La2Mg3Sn4 [Cmce] by DFT (r2SCAN) -> density of states at the Fermi level 0.41 per eV per atom
SrZnO2 [R-3m, no. 166] by r2SCAN shifted to the HSE06 gap -> direct-transition absorption onset at α = 1 × 10⁴ cm⁻¹ 4.50 eV, calculated absorption onset energy minus bandgap 0.63 eV, direct-transition absorption onset at α = 10 × 10⁴ cm⁻¹ 4.96 eV, direct-transition absorption coefficient α(589 nm) 0.00 per μm, theoretical maximum power conversion efficiency of a 0.5 μm thick solar cell from direct absorption 0.0 %
Mg3RhBi [Pm] by DFT (r2SCAN) -> formation energy -0.25 eV per atom
Sr3NbN3 [P63/m, no. 176] by DFT (r2SCAN) -> formation energy -1.03 eV per atom
Cu5Zn4Al [P4/mmm, no. 123] by DFT (r2SCAN) -> occupation n_3d per Cu atom 9.8, occupied Cu 3d band center relative to the Fermi level -3.64 eV, occupation n_3d per Zn atom 10, occupied Zn 3d band center relative to the Fermi level -7.78 eV, occupation n_3p per Al atom 2.8, occupied Al 3p band center relative to the Fermi level -4.57 eV
GeWO4 [C2/c, no. 15] by r2SCAN+U -> ρ 6.96 g cm⁻³
V5CrRu2 [I4/mmm, no. 139] by DFT (r2SCAN) -> lightness (L*) 81, a* (CIELAB colour) 0.00, CIELAB yellow-blue coordinate b* -1, C*_ab 1
Li2Ge4O9 [Pca21, no. 29] by DFT (r2SCAN) -> d_NN(Ge–O) 1.73 Å, d_NN(Li–O) 1.89 Å
ZnV4(PO4)6 [P-1, no. 2] by r2SCAN+U -> 24 component of the elastic stiffness tensor in Voigt notation 17.9 GPa, 25 component of the elastic stiffness tensor in Voigt notation -5.4 GPa, 26 component of the elastic stiffness tensor in Voigt notation -6.3 GPa, 34 component of the elastic stiffness tensor in Voigt notation 13.9 GPa, 35 component of the elastic stiffness tensor in Voigt notation -0.2 GPa, 36 component of the elastic stiffness tensor in Voigt notation -6.8 GPa
Sr2MgAg3In4 [P-4m2] by DFT (r2SCAN) -> main component V_zz of the EFG tensor at Sr 2.72 ×10²¹ V/m², electric field gradient asymmetry η at the strontium nucleus 0.18, magnitude of the Sr quadrupole coupling constant 20.0 MHz, highest NQR transition frequency for Sr 3.33 MHz, main component V_zz of the EFG tensor at Mg -0.64 ×10²¹ V/m², electric field gradient asymmetry η at the magnesium nucleus 0.00
SrPtRhO6 [P312, no. 149] by DFT (r2SCAN) -> in-plane (ab) electron effective mass 11 mₑ
Cs3NiCl7 [P4/mbm, no. 127] by r2SCAN+U+rVV10 -> average Bader charge of Cs 0.87 e, average Bader charge of Ni 1.14 e, average Bader charge of Cl -0.54 e
LiGa4VO8 [C2/m, no. 12] by r2SCAN+U -> electron effective mass for density of states calculations 0.47 mₑ, CB effective density of states at room temperature 8.1e+18 cm^-3, separation between the lowest conduction band and the next one of the same spin 0.29 eV, m_h* 24 mₑ, hole DOS effective mass 12 mₑ, effective density of states in the valence band at room temperature 1.1e+21 cm^-3
YSc2S4 [Cmcm] by DFT (r2SCAN) -> real part of the dielectric function at 633 nm 3.8, imaginary part of the dielectric function at 633 nm 0.99
Ba3RhAg [P21/m] by DFT (r2SCAN) -> ω_p 2.00 eV, root-mean-square Fermi velocity 3.80 ×10⁵ m/s, ρ_0 × λ 49.5 ×10⁻¹⁶ Ω m², lowest plasma frequency ω_p 1.61 eV, largest principal plasma frequency 2.18 eV, resistivity–mean free path product along the best axis 43.0 ×10⁻¹⁶ Ω m²
NiRhIn2 [P4/mmm, no. 123] by DFT (r2SCAN) -> real part of the dielectric function at 633 nm -1.1, imaginary part of the dielectric function at 633 nm 11